Calculated properties

When monoclinic V2WO8 (Cm) is calculated with r2SCAN, the formation energy is -2.39 eV/atom.

We ran r2SCAN on cubic V3Fe (Pm-3n) and found that its formation energy is -0.07 eV/atom.

When Th3N4 (R-3m) is calculated with r2SCAN+rVV10, the formation energy is -1.90 eV/atom. In experiments on Th3N4 (R-3m), the formation enthalpy is -1315 kJ/mol (298 K).

When orthorhombic CdGeAsP (I212121) is calculated with HSE06, the formation energy is -0.14 eV/atom.

We ran r2SCAN on rhombohedral Sc4N3 (R-3m) and found that its formation energy is -1.88 eV/atom.

We ran optB86b-vdW on hexagonal AlSe (P63/mmc) and found that its formation energy is -0.73 eV/atom.

We ran r2SCAN on orthorhombic DyTaN2 (Pnma) and found that its formation energy is -1.67 eV/atom.

When orthorhombic Mn6CoOs (Cmmm) is calculated with r2SCAN, the formation energy is -0.11 eV/atom.

When orthorhombic CdAlBiTe (Pmn21) is calculated with r2SCANh, the formation energy is -0.33 eV/atom.

When monoclinic Ba3MoO6 (P21/c) is calculated with HSE06, the formation energy is -2.58 eV/atom.

When trigonal Mg2NbN2 (P-3m1) is calculated with r2SCAN+rVV10, the formation energy is -0.95 eV/atom.

We ran r2SCAN on hexagonal BaAuZn (P63/mmc) and found that its formation energy is -0.59 eV/atom.

We ran r2SCAN+rVV10 on CuGaSnS4 (I-4) and found that its formation energy is -0.59 eV/atom.

We ran r2SCAN on rhombohedral CaGdO2 (R-3m) and found that its formation energy is -3.06 eV/atom.

We ran HSE06 on monoclinic MgCrP2O7 (C2) and found that its formation energy is -2.46 eV/atom.

We ran r2SCAN on cubic MnCr2Se2S2 (F-43m) and found that its formation energy is -0.99 eV/atom.